Simulation summary

[PBE] cubic SrHg (space group Pm-3m, No. 221): length of lattice vector a = 4.005 Å, ρ = 7.451 g/cm3, mean nearest-neighbour distance = 3.468 Å, minimum atomic pair distance r_min = 3.468 Å [measured: a = 3.955 Å (B2)]
[r2SCAN] tetragonal LaPd2Sb2 (space group P4/nmm, No. 129), Pb_Sb defect (5-fold site), doped with 12.5% lead: length of lattice vector a = 4.700 Å, unit-cell edge length c = 10.49 Å, ⟨dNN⟩ (dopant site, 5-fold coordination) = 2.775 Å, change in average atomic volume = 0.904 %
[PBEsol] rhombohedral SrTi2B2O7 (space group R32, No. 155): length of lattice vector a = 5.101 Å, unit-cell edge length c = 24.95 Å, ρ = 2.808 g/cm3, mean nearest-neighbour distance = 1.585 Å, avg. distance from Ti to its 4 NNs = 1.912 Å
[LDA] monoclinic PdAsP (space group Cc, No. 9), Ag_Pd defect, doped with 8.33% silver: length of lattice vector a = 6.864 Å, b lattice parameter = 6.020 Å, unit-cell edge length c = 6.006 Å, ⟨dNN⟩ (dopant site, 4-fold coordination) = 2.446 Å, change in average atomic volume = 0.654 %
[PBE] InGaS3 (space group P1), Sn substituting for In (4-fold site), 1 in 6: length of lattice vector a = 3.733 Å, b lattice parameter = 7.267 Å, unit-cell edge length c = 8.812 Å, ⟨dNN⟩ (dopant site, 4-fold coordination) = 2.422 Å, change in average atomic volume = 3.431 %
[PBEsol] orthorhombic FePI (space group Pmn2_1, No. 31), Sb_P defect, 1 of 8 replaced: length of lattice vector a = 3.552 Å, b lattice parameter = 5.153 Å, unit-cell edge length c = 5.887 Å, ⟨dNN⟩ (dopant site, 3-fold coordination) = 2.478 Å, change in average atomic volume = 3.390 %
[PBEsol] hexagonal Ti2MoCN2 (space group P-6m2, No. 187): length of lattice vector a = 2.882 Å, unit-cell edge length c = 8.266 Å
[PBEsol] monoclinic Co2SbAsSe2 (space group P2_1, No. 4): length of lattice vector a = 5.808 Å, b lattice parameter = 5.811 Å, unit-cell edge length c = 5.817 Å, ρ = 7.993 g/cm3, mean nearest-neighbour distance = 2.382 Å, ∠(a, c) of the conventional cell = 91.01 °
[PBEsol] tetragonal Mg2ZnO3 (space group I4/mmm, No. 139), N_O defect (next to 2 Mg and 4 Zn), 1 of 15 replaced: length of lattice vector a = 2.980 Å, unit-cell edge length c = 12.81 Å, ⟨dNN⟩ (dopant site, 6-fold coordination) = 2.081 Å, change in average atomic volume = -0.011 %
[PBEsol] Ba2BiNbO6 (space group I4/m): length of lattice vector a = 5.982 Å, unit-cell edge length c = 8.645 Å, ρ = 7.221 g/cm3, mean nearest-neighbour distance = 2.173 Å, avg. distance from Ba to its 8 NNs = 2.864 Å
[PBEsol] cubic Na2Cd3S4 (space group P-43m, No. 215), Sr_Na defect (site 2 of 2), 1 of 8 replaced: length of lattice vector a = 6.107 Å, ⟨dNN⟩ (dopant site, 4-fold coordination) = 2.809 Å, change in average atomic volume = 2.735 %
[PBE] rhombohedral ZrNb3C4 (space group R-3m, No. 166), Hf_Nb defect (site 2 of 2), 1 of 12 replaced: length of lattice vector a = 3.211 Å, unit-cell edge length c = 31.54 Å, ⟨dNN⟩ (dopant site, 6-fold coordination) = 2.281 Å, change in average atomic volume = 0.611 %
[PBEsol] trigonal Ge3N4 (space group P31c, No. 159), In_Ge defect (site 2 of 2), 1 of 12 replaced: length of lattice vector a = 8.314 Å, unit-cell edge length c = 6.006 Å, ⟨dNN⟩ (dopant site, 4-fold coordination) = 2.056 Å, change in average atomic volume = 3.083 %
[PBE+D3(BJ)] trigonal ordered In0.5Ga0.5Se0.5Te0.5 (space group P3m1, No. 156), Sb_Te defect (next to 3 Ga), 1 of 8 replaced: length of lattice vector a = 4.084 Å, unit-cell edge length c = 16.52 Å, ⟨dNN⟩ (dopant site, 3-fold coordination) = 2.612 Å, change in average atomic volume = -0.444 %
[PBE] orthorhombic ordered Ge0.125Si0.875 (space group Amm2, No. 38), As_Ge defect, 1 of 4 replaced: length of lattice vector a = 3.894 Å, b lattice parameter = 7.780 Å, unit-cell edge length c = 10.99 Å, ⟨dNN⟩ (dopant site, 4-fold coordination) = 2.447 Å, change in average atomic volume = -0.341 %
[r²SCAN+D3(BJ)] HfSSe (space group Cm): length of lattice vector a = 13.66 Å, b lattice parameter = 3.683 Å, unit-cell edge length c = 12.74 Å, ρ = 6.754 g/cm3, mean nearest-neighbour distance = 2.571 Å, ∠(a, c) of the conventional cell = 117.3 °
[PBEsol] orthorhombic Nb2GeS (space group Imm2, No. 44): length of lattice vector a = 3.282 Å, b lattice parameter = 3.468 Å, unit-cell edge length c = 11.35 Å, ρ = 7.471 g/cm3, mean nearest-neighbour distance = 2.521 Å, minimum atomic pair distance r_min = 2.479 Å
[PBEsol] ZrVF6 (space group I4/mmm), W substituting for V, 1 in 4: length of lattice vector a = 5.745 Å, unit-cell edge length c = 8.117 Å, ⟨dNN⟩ (dopant site, 6-fold coordination) = 2.039 Å, change in average atomic volume = 1.706 %
[r2SCAN] trigonal InGe14Si3 (space group P31m, No. 157), middle one of the dopant pairs: length of lattice vector a = 6.881 Å, unit-cell edge length c = 20.03 Å, shortest In–In distance = 3.973 Å
[PBEsol] trigonal ordered Mg0.125Cd0.25Zn0.625O (space group P3m1, No. 156), Fe_Zn defect (site 2 of 5), 1 of 15 replaced: length of lattice vector a = 3.301 Å, unit-cell edge length c = 21.61 Å, ⟨dNN⟩ (dopant site, 4-fold coordination) = 1.913 Å, change in average atomic volume = -0.173 %
[PBE+D3(BJ)] romarchite (SnO), -0.75% biaxial strain in the (001) plane: length of lattice vector a = 3.808 Å, unit-cell edge length c = 4.785 Å [measured: unstrained SnO (litharge type (B10), P4/nmm): a = 3.796 Å]
[PBE+D3(BJ)] rhombohedral Bi2Te3 (space group R-3m, No. 166): length of lattice vector a = 4.378 Å, unit-cell edge length c = 30.20 Å, ρ = 7.956 g/cm3, mean nearest-neighbour distance = 3.100 Å, mean layer spacing = 10.07 Å [measured: a = 4.38, c = 30.6 Å (tellurobismuthite, natural mineral, trace Se, X-ray powder diffraction), density 7.859 g/cm³ (hexagonal, 298 K)]
[PBEsol] rhombohedral Sc2O3 (space group R3m, No. 160): length of lattice vector a = 3.383 Å, unit-cell edge length c = 18.20 Å, ρ = 3.809 g/cm3, mean nearest-neighbour distance = 2.038 Å, minimum atomic pair distance r_min = 1.964 Å [measured: Sc2O3 (D5_3, Ia-3): density 3.89 g/cm³]
[PBEsol] Sn2SSe (space group R-3m): length of lattice vector a = 4.136 Å, unit-cell edge length c = 20.24 Å
[r2SCAN] tetragonal Sc2InN3 (space group I4/mmm, No. 139), Ca_Sc defect, 1 of 10 replaced: length of lattice vector a = 3.239 Å, unit-cell edge length c = 13.84 Å, ⟨dNN⟩ (dopant site, 6-fold coordination) = 2.397 Å, change in average atomic volume = 1.645 %
[PBEsol] wurtzite BeTe, Bi_Te defect, doped with 25% bismuth: length of lattice vector a = 3.916 Å, unit-cell edge length c = 6.740 Å, ⟨dNN⟩ (dopant site, 4-fold coordination) = 2.547 Å, change in average atomic volume = 1.405 %
[PBE+D3(BJ)] monoclinic W2MoS3Se3 (space group Cm, No. 8): length of lattice vector a = 12.59 Å, b lattice parameter = 3.220 Å, unit-cell edge length c = 9.642 Å, ρ = 7.911 g/cm3, mean nearest-neighbour distance = 2.442 Å, ∠(a, c) of the conventional cell = 121.2 °
[r2SCAN] orthorhombic Ag2S (space group Cmcm, No. 63): length of lattice vector a = 4.744 Å, b lattice parameter = 6.989 Å, unit-cell edge length c = 7.397 Å, ρ = 6.712 g/cm3, mean nearest-neighbour distance = 2.443 Å, minimum atomic pair distance r_min = 2.414 Å [measured: Ag2S (P21/c): density 7.3 g/cm³ (293 to 298 K)]
[PBEsol] β-tin-type InSb (space group I-4m2, No. 119), Sn_Sb defect, 25% Sn doping, -0.8% biaxial strain in the (001) plane: length of lattice vector a = 5.763 Å, unit-cell edge length c = 3.196 Å, ⟨dNN⟩ (dopant site, 6-fold coordination) = 3.060 Å, change in average atomic volume = 0.574 %
[PBE] tetragonal ordered MgTe0.5Se0.5 (space group P-4m2, No. 115), Br_Te defect, 1 of 8 replaced: length of lattice vector a = 4.406 Å, unit-cell edge length c = 6.270 Å, ⟨dNN⟩ (dopant site, 4-fold coordination) = 2.819 Å, change in average atomic volume = -0.324 %
[PBE] cubic Si4GeC3 (space group P-43m, No. 215), P_Ge defect, 1 of 4 replaced: length of lattice vector a = 4.672 Å, ⟨dNN⟩ (dopant site, 4-fold coordination) = 2.199 Å, change in average atomic volume = -1.644 %
[PBEsol] BaCaTi2O6 (space group Amm2), N substituting for O (3-fold site), 1 in 18: length of lattice vector a = 7.823 Å, b lattice parameter = 5.571 Å, unit-cell edge length c = 5.581 Å, ⟨dNN⟩ (dopant site, 2-fold coordination) = 1.914 Å, change in average atomic volume = 0.432 %